ScAlO₃ [R3̄] by r²SCAN → energy of formation -3.51 eV per atom
CsSnICl₂ [P4/mbm] by HSE → energy of formation -1.33 eV per atom
Ti₂FeRuB₂ [Pmn2₁] by GGA-PBEsol → energy of formation -0.66 eV per atom
Ti₂CuN [P6₃/mmc] by r²SCAN+rVV10 → energy of formation -1.02 eV per atom
HfO₂ [C2/c] by HSE → energy of formation -3.57 eV per atom [experimental value: HfO2 (phase not stated): formation enthalpy -273.6 kcal/mol (298.15 K, combustion calorimetry)]
KLiZnSe2 [I-4m2] by r²SCAN+rVV10 → energy of formation -1.24 eV per atom
LaC₆ [P6/mmm] by r²SCAN → energy of formation -0.14 eV per atom
Mn₂CuBe₆ [P3̄m1] by r²SCAN → energy of formation -0.17 eV per atom
rock-salt SrTe [Fm-3m] by r²SCAN+rVV10 → energy of formation -2.04 eV per atom
Mg₃B₂N₄ [P2/c] by r²SCAN → energy of formation -1.08 eV per atom
UBC [Cmcm], ISPIN = 1 by r²SCAN → energy of formation -0.49 eV per atom
TaO(AsO₄) [P4/n] by GGA-PBE → energy of formation -2.00 eV per atom